Relaxed structures from a DFT study of O on As's site next to a vacancy of As in GaAs (F-43m)

They can include metastable forms and reference structures, such as a clean host or a free molecule. Learned potentials proposed many of the starting structures, and made any amorphous part.

A periodic cell (As106Ga108O, charge -2), relaxed in HSE06:
215
Lattice="0 0 -17.0037 17.0042 0 0 0 -17.0043 0" pbc="T T T"
Ga 2.852 -14.244 -16.954
Ga 14.195 -14.167 -16.987
Ga 0.027 -11.328 -16.962
Ga 11.368 -11.318 -16.993
Ga 2.832 -8.479 -16.985
Ga 8.514 -8.486 -16.999
Ga 14.217 -8.47 -16.958
Ga 5.654 -5.664 -16.994
Ga 11.365 -5.654 -16.98
Ga 2.833 -2.821 -16.962
Ga 0.023 -5.574 -16.907
Ga 14.209 -2.831 -16.946
Ga 0.047 -0.028 -16.928
As 4.374 -1.408 -15.683
As 7.114 -15.569 -15.621
As 12.744 -15.574 -15.592
As 15.626 -12.772 -15.555
As 4.263 -12.744 -15.61
As 9.936 -12.729 -15.589
As 7.088 -9.898 -15.587
As 12.793 -9.909 -15.565
As 9.947 -7.083 -15.574
As 4.225 -7.05 -15.562
As 7.102 -4.261 -15.592
As 9.914 -1.414 -15.603
As 1.516 -15.706 -15.466
As 1.415 -9.866 -15.538
As 15.622 -7.041 -15.526
As 12.795 -4.254 -15.538
As 15.635 -1.429 -15.484
As 1.396 -4.112 -15.432
Ga 8.501 -16.998 -14.18
Ga 0.048 -14.225 -14.155
Ga 5.742 -14.1 -14.208
Ga 11.347 -14.15 -14.164
Ga 2.841 -11.334 -14.182
Ga 8.537 -11.289 -14.17
Ga 5.652 -8.483 -14.172
Ga 8.509 -5.675 -14.167
Ga 5.665 -2.862 -14.183
Ga 11.33 -2.833 -14.178
Ga 14.143 0 -14.177
Ga 14.223 -11.317 -14.14
Ga 11.39 -8.474 -14.144
Ga 2.798 -5.648 -14.103
Ga 14.28 -5.589 -14.055
Ga 3.095 -0.101 -14.077
Ga 0.083 -8.365 -14.044
Ga 16.925 -2.775 -13.818
As 15.619 -15.656 -12.763
As 9.924 -15.579 -12.761
As 4.373 -15.491 -12.775
As 1.424 -12.751 -12.755
As 7.132 -12.709 -12.758
As 4.246 -9.924 -12.766
As 7.032 -7.03 -12.754
As 9.919 -4.251 -12.751
As 7.073 -1.4 -12.769
As 12.734 -1.426 -12.756
As 12.79 -12.75 -12.745
As 9.944 -9.876 -12.741
As 15.634 -9.871 -12.731
As 12.799 -7.046 -12.724
As 4.087 -4.077 -12.741
As 1.366 -6.872 -12.537
As 15.725 -4.372 -12.463
O 0.787 -1.709 -12.41
Ga 2.751 -1.851 -12.311
Ga 2.84 -14.196 -11.367
Ga 2.825 -8.459 -11.393
Ga 5.562 -5.571 -11.359
Ga 14.148 -2.881 -11.358
Ga 8.49 -2.819 -11.355
Ga 16.952 -0.265 -11.427
Ga 5.676 -16.973 -11.317
Ga 8.525 -14.15 -11.34
Ga 14.206 -14.205 -11.337
Ga 0.026 -11.316 -11.322
Ga 5.658 -11.339 -11.346
Ga 11.387 -11.295 -11.327
Ga 8.467 -8.47 -11.343
Ga 14.284 -8.396 -11.299
Ga 11.339 -5.662 -11.315
Ga 11.33 -0.006 -11.34
Ga 0.507 -5.213 -10.302
As 1.39 -15.704 -10.056
As 4.089 -1.414 -10.112
As 4.283 -7.123 -9.952
As 7.11 -15.57 -9.913
As 12.739 -15.58 -9.926
As 4.238 -12.767 -9.929
As 15.597 -12.756 -9.932
As 9.948 -12.729 -9.923
As 1.426 -9.887 -9.913
As 7.089 -9.934 -9.928
As 12.816 -9.861 -9.914
As 9.901 -7.081 -9.918
As 12.745 -4.27 -9.884
As 7.057 -4.23 -9.95
As 9.911 -1.42 -9.919
As 15.479 -1.439 -9.905
As 15.707 -6.978 -9.829
Ga 2.573 -5.767 -8.819
Ga 16.93 -3.112 -8.839
Ga 0.009 -14.239 -8.585
Ga 5.512 -2.851 -8.629
Ga 2.795 -0.049 -8.56
Ga 14.142 -16.99 -8.498
Ga 5.652 -14.183 -8.508
Ga 11.329 -14.172 -8.503
Ga 2.824 -11.334 -8.517
Ga 8.502 -11.342 -8.51
Ga 14.171 -11.349 -8.497
Ga 5.677 -8.509 -8.521
Ga 11.328 -8.503 -8.5
Ga 8.47 -5.656 -8.518
Ga 11.326 -2.845 -8.499
Ga 8.485 -0.018 -8.498
Ga 16.982 -8.525 -8.438
Ga 14.161 -5.699 -8.438
As 4.076 -4.329 -7.282
As 1.33 -1.564 -7.28
As 6.995 -1.45 -7.161
As 4.212 -15.619 -7.124
As 9.915 -15.602 -7.084
As 15.596 -15.599 -7.104
As 1.408 -12.794 -7.128
As 7.076 -12.76 -7.093
As 12.753 -12.767 -7.079
As 4.246 -9.919 -7.093
As 9.911 -9.924 -7.084
As 1.422 -7.123 -7.058
As 7.068 -7.082 -7.095
As 12.72 -7.104 -7.05
As 9.892 -4.251 -7.085
As 15.575 -4.254 -7.069
As 12.749 -1.426 -7.081
As 15.574 -9.962 -7.048
Ga 5.565 -5.643 -5.779
Ga 2.782 -2.869 -5.788
Ga 0.016 -0.094 -5.77
Ga 2.822 -14.194 -5.69
Ga 8.495 -14.177 -5.677
Ga 14.193 -14.18 -5.666
Ga 0.009 -11.378 -5.66
Ga 5.659 -11.334 -5.679
Ga 11.338 -11.338 -5.665
Ga 8.493 -8.49 -5.671
Ga 11.315 -5.664 -5.653
Ga 16.995 -5.691 -5.677
Ga 8.441 -2.834 -5.705
Ga 14.174 -2.843 -5.658
Ga 5.637 -0.021 -5.703
Ga 11.345 -0.01 -5.667
Ga 2.824 -8.524 -5.646
Ga 14.165 -8.515 -5.647
As 1.4 -15.638 -4.3
As 7.067 -15.602 -4.28
As 4.237 -12.76 -4.268
As 9.919 -12.76 -4.254
As 7.08 -9.916 -4.256
As 4.24 -7.073 -4.264
As 1.411 -4.255 -4.272
As 7.022 -4.267 -4.302
As 4.206 -1.457 -4.318
As 9.911 -1.435 -4.281
As 15.598 -1.42 -4.257
As 12.774 -15.599 -4.245
As 15.6 -12.777 -4.222
As 1.414 -9.948 -4.219
As 12.752 -9.929 -4.229
As 9.908 -7.085 -4.236
As 15.587 -7.094 -4.233
As 12.749 -4.254 -4.237
Ga 5.663 -14.169 -2.857
Ga 8.47 -5.655 -2.852
Ga 5.632 -2.841 -2.867
Ga 2.827 -0.028 -2.868
Ga 8.516 -0.001 -2.875
Ga 0.018 -14.214 -2.821
Ga 11.357 -14.168 -2.84
Ga 2.833 -11.366 -2.804
Ga 8.508 -11.329 -2.839
Ga 14.191 -11.333 -2.814
Ga 0.011 -8.489 -2.8
Ga 5.664 -8.483 -2.846
Ga 11.344 -8.494 -2.816
Ga 2.823 -5.659 -2.835
Ga 14.18 -5.665 -2.815
Ga 0.011 -2.839 -2.837
Ga 11.337 -2.833 -2.824
Ga 14.201 -0.006 -2.814
As 4.252 -15.6 -1.454
As 7.108 -1.432 -1.482
As 9.927 -15.586 -1.441
As 15.622 -15.615 -1.365
As 1.432 -12.799 -1.37
As 12.772 -12.754 -1.406
As 7.086 -12.748 -1.432
As 4.243 -9.899 -1.421
As 9.927 -9.917 -1.408
As 15.606 -9.917 -1.384
As 7.08 -7.077 -1.412
As 12.772 -7.085 -1.392
As 1.408 -7.035 -1.37
As 9.919 -4.259 -1.417
As 4.233 -4.244 -1.405
As 15.6 -4.237 -1.397
As 1.424 -1.423 -1.409
As 12.778 -1.423 -1.395
Ga 5.734 -16.985 -0.081
Ga 11.339 -17.001 -0.01
Ga 8.529 -14.151 -0.018
Ga 5.673 -11.315 -0.016
Ga 8.497 -2.834 -0.015

A periodic cell (As106Ga108O, charge -1, net moment 1 μB), relaxed in HSE06:
215
Lattice="0 0 -17.0037 17.0042 0 0 0 -17.0043 0" pbc="T T T"
Ga 8.533 -14.134 -16.995
Ga 0.023 -5.655 -16.996
Ga 14.149 -2.846 -16.994
Ga 16.967 -0.048 -16.956
Ga 2.951 -2.707 -16.701
As 4.19 -12.968 -15.824
As 7.024 -15.596 -15.741
As 1.514 -15.739 -15.614
As 12.751 -15.59 -15.587
As 15.625 -12.799 -15.585
As 9.95 -12.732 -15.58
As 1.425 -9.945 -15.606
As 7.06 -9.947 -15.603
As 12.768 -9.906 -15.58
As 4.245 -7.084 -15.587
As 9.861 -7.054 -15.584
As 15.606 -7.081 -15.58
As 12.728 -4.262 -15.583
As 6.967 -4.134 -15.6
As 15.547 -1.454 -15.551
As 9.907 -1.402 -15.602
As 1.425 -4.253 -15.536
O 3.915 -1.767 -15.237
Ga 8.423 -16.983 -14.269
Ga 5.662 -14.2 -14.29
Ga 2.862 -11.464 -14.31
Ga 5.364 -2.725 -14.28
Ga 2.951 -0.304 -14.297
Ga 0.083 -14.251 -14.205
Ga 11.33 -14.179 -14.167
Ga 14.187 -11.365 -14.176
Ga 8.487 -11.347 -14.18
Ga 0.007 -8.533 -14.174
Ga 5.656 -8.523 -14.183
Ga 11.308 -8.489 -14.179
Ga 14.157 -5.681 -14.171
Ga 8.418 -5.598 -14.186
Ga 11.313 -2.825 -14.179
Ga 14.149 -0.011 -14.159
Ga 2.81 -5.708 -14.141
Ga 16.974 -2.87 -14.135
As 4.266 -15.696 -12.887
As 6.966 -1.405 -12.871
As 9.867 -15.603 -12.795
As 15.61 -15.607 -12.775
As 1.447 -12.79 -12.794
As 7.045 -12.782 -12.802
As 12.758 -12.766 -12.752
As 4.231 -9.987 -12.821
As 9.904 -9.921 -12.762
As 15.593 -9.941 -12.752
As 7.06 -7.081 -12.767
As 12.737 -7.091 -12.753
As 9.887 -4.239 -12.765
As 1.425 -1.469 -12.753
As 1.403 -7.123 -12.732
As 4.204 -4.26 -12.744
As 15.561 -4.278 -12.727
As 12.728 -1.422 -12.743
Ga 5.657 -17.002 -11.357
Ga 11.292 -17.001 -11.353
Ga 2.856 -14.253 -11.42
Ga 8.474 -14.176 -11.369
Ga 14.197 -14.181 -11.35
Ga 0.03 -11.363 -11.355
Ga 5.657 -11.36 -11.367
Ga 2.843 -8.551 -11.351
Ga 8.418 -2.819 -11.406
Ga 11.331 -11.339 -11.347
Ga 8.489 -8.496 -11.348
Ga 14.167 -8.513 -11.34
Ga 5.657 -5.67 -11.335
Ga 11.315 -5.662 -11.343
Ga 16.998 -5.687 -11.317
Ga 2.81 -2.863 -11.297
Ga 14.157 -2.834 -11.324
Ga 0.023 -0.008 -11.35
As 12.758 -15.599 -9.95
As 4.246 -12.8 -9.961
As 9.861 -1.421 -9.951
As 1.437 -15.6 -9.932
As 7.072 -15.592 -9.93
As 9.899 -12.757 -9.945
As 15.614 -12.767 -9.923
As 1.431 -9.947 -9.912
As 7.064 -9.922 -9.941
As 12.75 -9.925 -9.923
As 4.239 -7.095 -9.91
As 9.906 -7.082 -9.923
As 15.58 -7.099 -9.906
As 1.403 -4.272 -9.882
As 12.737 -4.252 -9.914
As 7.06 -4.238 -9.924
As 4.245 -1.418 -9.921
As 15.607 -1.425 -9.924
Ga 2.848 -17 -8.487
Ga 0.032 -14.179 -8.493
Ga 5.661 -14.18 -8.501
Ga 11.345 -14.168 -8.543
Ga 2.851 -11.373 -8.497
Ga 8.489 -11.33 -8.518
Ga 14.189 -11.338 -8.515
Ga 0.016 -8.508 -8.497
Ga 5.659 -8.522 -8.484
Ga 11.334 -8.498 -8.507
Ga 2.843 -5.653 -8.454
Ga 8.489 -5.657 -8.51
Ga 14.167 -5.665 -8.492
Ga 0.007 -2.83 -8.471
Ga 5.656 -2.821 -8.482
Ga 11.308 -2.826 -8.516
Ga 8.48 0.001 -8.497
Ga 14.185 0.001 -8.514
As 4.255 -15.584 -7.062
As 9.946 -15.59 -7.121
As 15.603 -15.592 -7.082
As 1.448 -12.776 -7.053
As 7.086 -12.753 -7.094
As 12.754 -12.748 -7.113
As 9.909 -9.909 -7.096
As 15.599 -9.92 -7.085
As 1.431 -7.092 -7.059
As 7.064 -7.065 -7.084
As 12.75 -7.082 -7.08
As 15.593 -4.252 -7.064
As 9.904 -4.244 -7.084
As 1.426 -1.399 -7.059
As 7.06 -1.402 -7.058
As 12.769 -1.425 -7.1
As 4.265 -9.962 -7.043
As 4.231 -4.183 -7.017
Ga 8.548 -14.153 -5.708
Ga 14.167 -14.166 -5.69
Ga 0.016 -11.339 -5.666
Ga 11.351 -11.318 -5.687
Ga 8.489 -8.487 -5.675
Ga 14.189 -8.49 -5.667
Ga 11.331 -5.658 -5.666
Ga 8.488 -2.825 -5.659
Ga 11.358 0.001 -5.687
Ga 0.019 -16.992 -5.629
Ga 5.663 -16.982 -5.602
Ga 2.861 -14.184 -5.592
Ga 5.667 -11.414 -5.591
Ga 2.851 -8.507 -5.632
Ga 0.03 -5.65 -5.641
Ga 5.657 -5.639 -5.646
Ga 14.188 -2.828 -5.64
Ga 2.863 -2.694 -5.539
As 7.168 -15.565 -4.297
As 12.768 -15.587 -4.26
As 9.949 -12.734 -4.271
As 15.559 -12.733 -4.272
As 7.086 -9.911 -4.253
As 12.754 -9.892 -4.257
As 9.952 -1.426 -4.275
As 1.425 -15.589 -4.186
As 1.448 -9.951 -4.23
As 9.9 -7.061 -4.248
As 15.614 -7.082 -4.238
As 4.246 -7.044 -4.206
As 12.759 -4.253 -4.239
As 1.448 -4.21 -4.215
As 7.046 -4.204 -4.225
As 15.625 -1.419 -4.205
As 4.339 -12.899 -4.106
As 4.191 -1.18 -4.035
Ga 16.975 -14.142 -2.864
Ga 8.548 -11.298 -2.852
Ga 8.536 -0.01 -2.874
Ga 14.179 -17.002 -2.822
Ga 11.352 -14.163 -2.842
Ga 2.861 -11.411 -2.822
Ga 14.167 -11.316 -2.839
Ga 0.032 -8.511 -2.827
Ga 5.661 -8.504 -2.826
Ga 11.345 -8.463 -2.837
Ga 14.198 -5.654 -2.824
Ga 2.857 -5.585 -2.752
Ga 8.474 -5.637 -2.83
Ga 0.084 -2.799 -2.753
Ga 11.331 -2.838 -2.826
Ga 5.664 -2.717 -2.807
Ga 5.801 -14.395 -2.609
Ga 2.845 -16.592 -2.363
As 9.928 -15.57 -1.436
As 15.601 -15.596 -1.409
As 1.42 -12.813 -1.418
As 7.168 -12.708 -1.44
As 12.768 -12.745 -1.418
As 4.255 -9.942 -1.421
As 9.946 -9.885 -1.416
As 15.601 -9.921 -1.414
As 1.437 -7.073 -1.405
As 7.072 -7.075 -1.414
As 12.758 -7.055 -1.407
As 9.869 -4.211 -1.403
As 15.61 -4.23 -1.398
As 12.751 -1.418 -1.415
As 7.03 -1.269 -1.413
As 4.266 -4.118 -1.309
As 1.515 -1.39 -1.265
Ga 5.573 -16.25 -0.767
Ga 2.836 -14.628 -0.412
Ga 11.329 -16.99 -0.015
Ga 14.179 -14.182 -0.003
Ga 0.016 -11.372 -0.012
Ga 5.663 -11.402 -0.024
Ga 11.357 -11.319 -0.002
Ga 2.848 -8.517 -0.005
Ga 8.48 -8.508 -0.002
Ga 14.183 -8.49 -0.002
Ga 11.293 -5.652 -0.005
Ga 5.657 -5.648 -0.003
Ga 8.426 -2.739 -0.022

A periodic cell (As106Ga108O, charge +1, net moment 1 μB), relaxed in HSE06:
215
Lattice="0 0 -17.0037 17.0042 0 0 0 -17.0043 0" pbc="T T T"
Ga 8.537 -14.213 -16.977
Ga 11.344 -11.341 -16.996
Ga 8.536 -8.49 -16.959
Ga 5.7 -5.688 -16.998
Ga 5.675 -0.023 -17
As 4.3 -12.668 -15.675
As 1.53 -9.881 -15.711
As 1.437 -15.568 -15.605
As 7.088 -15.605 -15.581
As 12.765 -15.59 -15.589
As 9.937 -12.766 -15.573
As 15.605 -12.74 -15.594
As 12.764 -9.918 -15.583
As 4.28 -7.108 -15.605
As 9.947 -7.076 -15.559
As 15.634 -7.082 -15.639
As 1.435 -4.268 -15.613
As 12.757 -4.254 -15.6
As 7.086 -4.248 -15.585
As 4.245 -1.46 -15.624
As 9.922 -1.425 -15.588
As 15.598 -1.415 -15.601
As 7.147 -9.919 -15.53
Ga 0.017 -14.159 -14.176
Ga 11.352 -14.18 -14.157
Ga 5.683 -14.133 -14.209
Ga 2.864 -11.308 -14.217
Ga 14.184 -11.332 -14.166
Ga 0.058 -8.498 -14.235
Ga 5.687 -8.509 -14.157
Ga 11.356 -8.506 -14.151
Ga 2.832 -5.69 -14.187
Ga 8.503 -5.666 -14.166
Ga 14.187 -5.675 -14.196
Ga 0.009 -2.839 -14.191
Ga 5.666 -2.838 -14.172
Ga 11.34 -2.842 -14.169
Ga 2.847 -0.004 -14.199
Ga 8.506 -0.014 -14.157
Ga 14.18 -0.002 -14.174
Ga 8.539 -11.363 -14.125
As 4.256 -15.558 -12.782
As 15.595 -15.576 -12.764
As 1.442 -12.723 -12.786
As 4.257 -9.917 -12.754
As 15.624 -9.903 -12.782
As 1.422 -7.093 -12.763
As 4.251 -4.265 -12.767
As 15.585 -4.249 -12.773
As 1.421 -1.408 -12.776
As 12.753 -1.414 -12.758
As 9.919 -15.59 -12.744
As 7.085 -12.758 -12.736
As 12.762 -12.747 -12.745
As 9.938 -9.916 -12.726
As 7.09 -7.082 -12.745
As 12.768 -7.079 -12.743
As 9.916 -4.252 -12.745
As 7.078 -1.423 -12.742
Ga 16.992 -5.671 -11.356
Ga 2.832 -2.829 -11.36
Ga 0.003 -16.996 -11.349
Ga 5.665 -16.985 -11.343
Ga 8.502 -14.177 -11.317
Ga 14.177 -14.167 -11.335
Ga 2.846 -14.133 -11.343
Ga 0.021 -11.323 -11.349
Ga 5.668 -11.33 -11.326
Ga 11.348 -11.336 -11.311
Ga 2.844 -8.497 -11.338
Ga 8.501 -8.502 -11.322
Ga 14.187 -8.501 -11.332
Ga 5.662 -5.673 -11.334
Ga 11.316 -5.677 -11.316
Ga 8.496 -2.844 -11.321
Ga 14.163 -2.836 -11.344
Ga 11.335 -0.004 -11.331
As 1.394 -4.232 -9.955
As 1.42 -15.561 -9.939
As 7.074 -15.581 -9.898
As 12.749 -15.58 -9.92
As 4.245 -12.711 -9.882
As 9.912 -12.745 -9.901
As 15.596 -12.735 -9.929
As 1.428 -9.906 -9.912
As 7.081 -9.915 -9.908
As 12.745 -9.903 -9.892
As 4.245 -7.08 -9.912
As 9.876 -7.081 -9.872
As 15.596 -7.08 -9.907
As 7.071 -4.264 -9.903
As 12.738 -4.25 -9.919
As 4.246 -1.414 -9.929
As 9.91 -1.418 -9.911
As 15.576 -1.404 -9.935
Ga 2.827 -16.987 -8.525
Ga 14.158 -17 -8.504
Ga 0.001 -14.154 -8.51
Ga 11.331 -14.17 -8.494
Ga 5.663 -14.146 -8.484
Ga 8.491 -11.328 -8.478
Ga 14.176 -11.33 -8.499
Ga 0.018 -8.497 -8.491
Ga 5.665 -8.501 -8.492
Ga 11.286 -8.507 -8.456
Ga 14.146 -5.673 -8.505
Ga 2.805 -5.636 -8.542
Ga 5.66 -2.838 -8.5
Ga 11.314 -2.843 -8.492
Ga 16.985 -2.824 -8.522
Ga 8.493 -0.008 -8.487
Ga 2.844 -11.266 -8.441
Ga 8.427 -5.687 -8.425
As 4.252 -15.588 -7.086
As 9.906 -15.584 -7.076
As 15.578 -15.568 -7.094
As 1.429 -12.735 -7.078
As 7.065 -12.724 -7.052
As 12.743 -12.735 -7.083
As 15.591 -9.898 -7.079
As 12.732 -7.089 -7.073
As 1.418 -7.033 -7.086
As 9.891 -4.27 -7.067
As 4.197 -4.241 -7.097
As 15.554 -4.234 -7.106
As 1.391 -1.385 -7.118
As 7.07 -1.434 -7.073
As 12.734 -1.415 -7.085
As 9.831 -9.897 -7.007
As 4.259 -9.816 -6.981
As 6.957 -7.096 -6.965
Ga 16.98 -16.998 -5.681
Ga 2.818 -14.189 -5.675
Ga 8.496 -14.158 -5.66
Ga 14.168 -14.15 -5.671
Ga 0.041 -11.284 -5.681
Ga 11.316 -11.322 -5.665
Ga 14.159 -8.495 -5.659
Ga 16.974 -5.633 -5.697
Ga 8.426 -2.911 -5.651
Ga 2.804 -2.79 -5.71
Ga 14.142 -2.836 -5.667
Ga 5.662 -0.007 -5.662
Ga 11.306 -0.017 -5.66
Ga 5.689 -11.279 -5.607
Ga 2.986 -8.18 -5.584
Ga 5.365 -5.768 -5.567
Ga 11.301 -5.69 -5.65
Ga 8.356 -8.522 -5.521
O 3.921 -6.741 -4.599
As 1.409 -15.599 -4.254
As 7.087 -15.595 -4.254
As 12.748 -15.59 -4.256
As 15.614 -12.716 -4.259
As 1.507 -9.761 -4.274
As 15.589 -7.074 -4.264
As 1.421 -4.237 -4.31
As 9.874 -1.465 -4.255
As 4.246 -1.429 -4.259
As 15.585 -1.431 -4.261
As 4.289 -12.779 -4.25
As 9.917 -12.746 -4.247
As 12.744 -9.916 -4.248
As 9.884 -7.117 -4.222
As 6.958 -4.368 -4.24
As 12.73 -4.266 -4.249
As 6.876 -9.877 -4.001
Ga 2.962 -5.761 -3.156
Ga 2.631 -11.511 -3.055
Ga 16.985 -14.186 -2.856
Ga 5.689 -14.206 -2.801
Ga 11.336 -14.171 -2.83
Ga 8.486 -11.334 -2.841
Ga 14.165 -11.333 -2.839
Ga 11.323 -8.521 -2.811
Ga 16.992 -8.487 -2.828
Ga 8.395 -5.779 -2.821
Ga 14.162 -5.675 -2.841
Ga 5.662 -2.85 -2.828
Ga 11.289 -2.878 -2.829
Ga 0.011 -2.846 -2.844
Ga 2.834 -0.016 -2.845
Ga 8.5 -0.015 -2.833
Ga 14.158 -0.02 -2.842
Ga 5.466 -9.248 -1.815
As 1.538 -7.077 -1.576
As 4.266 -4.367 -1.518
As 4.254 -15.613 -1.418
As 9.935 -15.612 -1.42
As 15.584 -15.6 -1.421
As 1.406 -12.759 -1.398
As 7.143 -12.809 -1.418
As 12.76 -12.755 -1.417
As 9.91 -9.934 -1.396
As 15.584 -9.912 -1.428
As 6.976 -7.236 -1.372
As 12.748 -7.088 -1.419
As 9.848 -4.315 -1.426
As 15.602 -4.266 -1.438
As 12.74 -1.453 -1.427
As 1.426 -1.434 -1.429
As 7.083 -1.431 -1.421
Ga 3.005 -8.486 -0.196
Ga 5.808 -11.268 -0.072
Ga 0.072 -5.678 -0.072
Ga 2.851 -2.906 -0.074
Ga 2.884 -14.163 -0.007
Ga 14.181 -14.167 0
Ga 0.004 -11.298 0.001
Ga 14.171 -8.496 -0.003
Ga 11.329 -5.669 -0.006
Ga 8.502 -2.844 0
Ga 14.185 -2.845 -0.01
Ga 0.021 -0.001 -0.009
Ga 11.352 -0.018 0.001
